DFT results

GW (G₀W₀@PBE) gives Ga$_4$S$_4$SeTe (space group Imm2, No. 44) a computed band gap E$_g$ of 3.41 eV.
RS-DDH gives PbFBr (space group P4/nmm) (on the lattice of PbFCl) a computed band gap E$_g$ of 3.89 eV.
MGGAC predicts that As$_3$HgMgPPb$_2$ (space group P1, No. 1) (using the MgHgSn$_2$As$_3$P cell parameters) has a computed band gap E$_g$ of 0.33 eV.
evGW0@r2SCAN predicts that ScAl4P5 (space group I-4) has a computed band gap E$_g$ of 2.56 eV.
r2SCAN predicts that AsGaIn$_3$N$_3$ (space group P3m1, No. 156) has a computed band gap E$_g$ of 0.00 eV.
HSE06 gives YAuInAl4 (space group P4/mmm) a computed band gap E$_g$ of 0.00 eV.
OFR2 gives CuPt$_3$Y$_2$ (space group R$\bar{3}$m, No. 166) a computed band gap E$_g$ of 0.00 eV.
vdW-DF-cx gives AuPS$_2$ (space group Pm, No. 6) a computed band gap E$_g$ of 0.54 eV.
HSE06 gives AuCaCu (space group Imm2, No. 44) a computed band gap E$_g$ of 0.00 eV.
GW (G₀W₀@r2SCAN) predicts that Sr2In2O5 (space group I-42m) (on the lattice of Ba2In2O5) has a computed band gap E$_g$ of 2.88 eV.
BLYP predicts that In$_2$K$_2$PbSn (space group P4mm, No. 99) has a computed band gap E$_g$ of 0.00 eV.
M06-SX predicts that Al$_9$CaY$_2$ (space group R$\bar{3}$m, No. 166) has a computed band gap E$_g$ of 0.00 eV.
WC predicts that GeHfNi (space group P6$_3$mc, No. 186) has a computed band gap E$_g$ of 0.00 eV.
HSE06 gives Lu$_6$O$_{12}$Ta (space group R$\bar{3}$, No. 148) a computed band gap E$_g$ of 0.00 eV.
LDA gives Al$_3$NP$_2$ (space group P$\bar{4}$m2, No. 115) (uniaxially strained by +3% along [001]) (remark: doubtful: the gap is so narrow that the bands may be crossed or inverted) a computed band gap E$_g$ of 0.13 eV.
HISS gives C$_4$MoSi$_2$W (space group P3m1, No. 156) (uniaxially strained by +2% along [0001]) a computed band gap E$_g$ of 0.00 eV.
DD-PBE0 gives Cs$_2$F$_2$H$_4$K$_3$Na (space group C2, No. 5) ((001) biaxial strain, ε = +1%) a computed band gap E$_g$ of 6.07 eV.
rVV10 gives Hf$_2$S$_2$Se$_4$Te (space group C2, No. 5) a computed band gap E$_g$ of 1.23 eV.
HISS gives RhSc$_4$Zr (space group P4/mmm, No. 123) a computed band gap E$_g$ of 0.00 eV.
SCAN predicts that S$_6$Sn$_2$Te (space group P$\bar{3}$1m, No. 162) has a computed band gap E$_g$ of 1.02 eV.
HSE06 gives MgAgZn (space group I4mm) a computed band gap E$_g$ of 0.00 eV.
HSE06 predicts that ScSi (space group Cmcm, No. 63) (using the YSi cell parameters) has a computed band gap E$_g$ of 0.00 eV.
PBEsol predicts that SrLaNb2O6 (space group I-42m) has a computed band gap E$_g$ of 0.00 eV.
PBEsol gives AgBr$_2$Li$_4$N (space group R$\bar{3}$m, No. 166) (using the NaLi$_4$NBr$_2$ cell parameters) a computed band gap E$_g$ of 0.60 eV.
LDA gives TiSiC2 (space group P3m1) (-1% uniaxial strain along [0001]) a computed band gap E$_g$ of 1.02 eV.
DD-r2SCANH gives perovskite BiInO$_3$ (space group Pna2$_1$, No. 33) ((001) biaxial strain, ε = -1.2%) a computed band gap E$_g$ of 4.71 eV.
PBEsol gives Cs2BeO2 (space group I4/mmm) a computed band gap E$_g$ of 2.82 eV.
DD-r2SCANH gives AlAsGa$_4$P$_4$ (space group I$\bar{4}$m2, No. 119) a computed band gap E$_g$ of 2.25 eV.
HSEsol+SOC gives LiSe$_2$Y (space group I4$_1$/amd, No. 141) (using the LiYS$_2$ cell parameters) a computed band gap E$_g$ of 1.67 eV.
rSCAN gives BrH$_2$K$_3$ (space group P$\bar{3}$m1, No. 164) a computed band gap E$_g$ of 4.08 eV.
HSE06 gives CdMgS$_3$Sn (space group P3m1, No. 156) ((11$\bar{2}$0) biaxial strain, ε = +1%) a computed band gap E$_g$ of 1.25 eV.
LDA predicts that OSiZr$_3$ (space group Cmcm, No. 63) has a computed band gap E$_g$ of 0.00 eV.